DFT-r2SCAN predicts that Ti3C2Si [P63/mmc] (+1% uniaxial strain along [1-100]) has a mean transverse strain of -0.199 %.

DFT-r2SCAN predicts that β-Fe2PO5 (uniaxial strain ∥ [001]: +1.6%) has a mean transverse strain of -0.428 %.

DFT-PBE predicts that α-zirconium [P63/mmc] (uniaxial strain ∥ [0001]: +0.5%) has a mean transverse strain of -0.164 %.

rev-vdW-DF2 predicts that Ge2Y2Te5 [P-3m1] (uniaxial strain ∥ [1-100]: -1%) has a mean transverse strain of 0.238 %.

DFT-PBE gives GeSiCSn [P3m1] (uniaxial strain ∥ [11-20]: -0.8%) a mean transverse strain of 0.155 %.

r2SCAN+D3(BJ) gives SnGeSe4 [P-3m1] (uniaxial strain ∥ [0001]: -1.2%) a mean transverse strain of 0.114 %.

DFT-PBE gives SiC (silicon carbide) [R-3m] (uniaxial strain ∥ [11-20]: +0.8%) a mean transverse strain of -0.097 %.

DFT-PBEsol gives Hg3SeTe2 [P3m1] (uniaxial strain ∥ [0001]: -1.2%) a mean transverse strain of 0.360 %.

DFT-PBEsol predicts that ErSi2 [P6/mmm] (-2% uniaxial strain along [0001]) has a mean transverse strain of 0.722 %.

DFT-PBEsol predicts that alpha-LiGaO2 [R-3m] (-0.5% uniaxial strain along [0001]) has a mean transverse strain of 0.054 %.

DFT-PBEsol gives SiGe [I-4m2] (+1% uniaxial strain along [110]) a mean transverse strain of -0.263 %.

DFT-PBEsol predicts that GaAl2PAs2 [P3m1] (uniaxial strain ∥ [0001]: +0.5%) has a mean transverse strain of -0.099 %.

DFT-PBEsol gives Ti3AlC2 [P63/mmc] (-1.5% uniaxial strain along [0001]) a mean transverse strain of 0.263 %.

DFT-PBEsol predicts that GaAlSb2 [P3m1] (-0.75% uniaxial strain along [11-20]) has a mean transverse strain of 0.181 %.

DFT-PBE predicts that CuRu2P2I2 [F-43m] (-0.5% uniaxial strain along [111]) (remark: doubtful) has a mean transverse strain of 0.160 %.

DFT (LDA) gives Ta2Nb2C3Si [R3m] (uniaxial strain ∥ [0001]: -0.75%) a mean transverse strain of 0.230 %.

rVV10 predicts that Zr2SeTe3 [P3m1] (+2.4% uniaxial strain along [1-100]) has a mean transverse strain of -0.685 %.

DFT-PBEsol gives D022 VNi3 [I4/mmm] (+0.5% uniaxial strain along [001]) a mean transverse strain of -0.169 %.

DFT-PBEsol gives La2AgCuSi2 [P-6m2] (uniaxial strain ∥ [0001]: +0.8%) a mean transverse strain of -0.196 %.

DFT-PBEsol predicts that FeSb2 [I4/mcm] (+1% uniaxial strain along [001]) has a mean transverse strain of -0.196 %.

DFT-PBEsol gives InAlO3 [R3c] (uniaxial strain ∥ [1-100]: +1%) a mean transverse strain of -0.298 %.

PBE+D3(BJ) predicts that V2Mo2O11 [R-3m] (uniaxial strain ∥ [0001]: -0.5%) has a mean transverse strain of 0.059 %.

DFT-PBE predicts that WMoRu6 [P-6m2] (uniaxial strain ∥ [1-100]: -1.5%) has a mean transverse strain of 0.397 %.

DFT-PBEsol gives half-Heusler lithium zinc phosphide (uniaxial strain ∥ [001]: -0.5%) (remark: doubtful) a mean transverse strain of 0.101 %.

DFT (LDA) predicts that ScGaAlInO6 [R3] (uniaxial strain ∥ [0001]: +0.75%) has a mean transverse strain of -0.178 %.

DFT-PBEsol gives Mg4CdZnO6 [P-3m1] (uniaxial strain ∥ [11-20]: +1%) a mean transverse strain of -0.240 %.

DFT-PBEsol predicts that Mn2NiCuSb2 [R3m] (uniaxial strain ∥ [0001]: -1.6%) has a mean transverse strain of 0.453 %.

DFT-PBEsol predicts that Al2PAs [P3m1] (uniaxial strain ∥ [0001]: -1%) has a mean transverse strain of 0.222 %.

DFT-PBE gives RhCo [P-3m1] (+0.5% uniaxial strain along [11-20]) a mean transverse strain of -0.136 %.

DFT-PBEsol gives NaCuSe [P4/nmm] (uniaxial strain ∥ [110]: +2.4%) (remark: doubtful) a mean transverse strain of -0.905 %.

DFT-PBEsol gives Mn2STe [R-3m] (uniaxial strain ∥ [0001]: +1.2%) a mean transverse strain of -0.235 %.

PBE+D3(BJ) predicts that Bi3SbS3Te3 [R3m] (uniaxial strain ∥ [1-100]: +2%) has a mean transverse strain of -0.665 %.